First-principles data

YAl3N4 (Cmmm)
functional: PBE
remark: without LO-TO splitting
highest Γ-point phonon frequency: 724 cm^-1

S1 Te1 W1 (P-6m2, hexagonal), (0001) plane strained biaxially by +2.4%, remaining dimensions unchanged
functional: PBE+D3(BJ)
remark: without LO-TO splitting
highest Γ-point phonon frequency: 388 cm^-1

In2SeS, sheet, -2% biaxial strain in its plane
functional: PBE
remark: without LO-TO splitting
highest Γ-point phonon frequency: 276 cm^-1

Se1 Te1 Zn2 (P3m1, trigonal), strained +3% in shear between [11-20] and [1-100]
functional: PBE
remark: without LO-TO splitting
highest Γ-point phonon frequency: 197 cm^-1